Simulation summary

La2AgCu4Ge3 [P-4m2], Ga substituting for Ge (4-fold site), 1 in 12
functional: PET-MAD-S 1.6 (machine-learned potential)
substitutional energy: 0.2 eV

lanthanum cobalt rhodium oxide (La₂CoRhO₆) [R3̄], (112̄0) facet, film thickness 11.2 Å
functional: HISS
remark: doubtful: this k-mesh is coarse for a metal
CBM depth below vacuum: 4.1 eV

MgO (magnesium monoxide), magnesium-site arsenic, 1 out of 27
functional: DFT (LDA)
remark: doubtful: it includes the strain energy of another functional's geometry
substitutional energy: 8.3 eV

rubidium indium bismuth iodide (Rb₂InBiI₆) [R3]
functional: mTASK
electron effective mass: 0.24 m_0

HfZr₂Cu intermetallic [P4/mmm], hafnium-site tantalum, 1 out of 8
functional: DFT-r2SCAN
density of states within about 0.4 eV of the Fermi energy: 0.853 states/eV per atom

LiNb₃O₈ (lithium triniobate) [P2₁/m]
functional: DFT-r2SCAN
lattice parameter along the a axis: 3.804 Å
unit-cell edge length b: 8.830 Å
unit-cell parameter c: 10.51 Å

V₄Rh₄Co intermetallic [I4/mmm], (001) facet, film thickness 7.3 Å
functional: r2SCAN+rVV10
density of states within about 0.2 eV of the Fermi energy: 1.288 states/eV per atom

Ni₂PO₅ [Fddd], phosphorus-site arsenic, 1 out of 4
functional: DFT-PBEsol
lattice parameter along the a axis: 7.523 Å
unit-cell edge length b: 7.563 Å
unit-cell parameter c: 11.72 Å
⟨dNN⟩ (dopant site, 4-fold coordination): 1.691 Å
per-atom volume change ΔV/V0: 2.120 %

Hf2TaSi2, (100) film, about 14 Å thick (on the ordered crystal's own axes), with Ti for the outermost Hf
functional: DFT-HSE06
net magnetization: 0.2 μ_B/atom

ordered In₀.₇₅Ga₀.₂₅S [Pm], sulfur-site tellurium (site 4 of 4), 1 out of 16
functional: DFT-r2SCAN
substitutional energy: 1.0 eV

InGa4P5 [R3m], (11-20) surface, 5.9 Å film
functional: DFT-HSE06
valence band maximum below the vacuum level: 5.8 eV

beryllium cadmium zinc telluride (BeCd₃Zn₂Te₆) [P1]
functional: DFT-PBEsol
calculated widest band gap in the vicinity of the Fermi level: 1.083 eV
calculated HOMO-LUMO gap: 1.083 eV